Computed values

We ran r2SCAN meta-GGA on PdPtGe₂ [Pmn2₁] and found that its elastic constant (C11) is 191 GPa, its elastic constant (C12) is 127 GPa, its elastic constant (C13) is 121 GPa, its elastic constant (C22) is 218 GPa, its elastic constant (C23) is 110 GPa and its elastic constant (C33) is 207 GPa.
We ran r²SCAN+rVV10 on Y₅ZnTe₄ [I4/m] and found that its colour CIELAB (L*) is 64, its colour CIELAB (a*) is 0.00, its colour CIELAB (b*) is 9 and its colour CIELAB (C*) is 9.
We ran r²SCAN+rVV10 on CsAgTcCl₆ [P-31c] and found that its electrons per atom (filled shells, Cl 3p) is 5.5 and its band centre from the valence band top (filled shells, Cl 3p) is -2.69 eV.
We ran r2SCAN meta-GGA on BaSr₂MoN₄ [Pmn2₁] and found that its elastic constant (C11) is 108 GPa, its elastic constant (C12) is 79.4 GPa, its elastic constant (C13) is 70.8 GPa, its elastic constant (C22) is 97.0 GPa, its elastic constant (C23) is 52.7 GPa and its elastic constant (C33) is 78.0 GPa.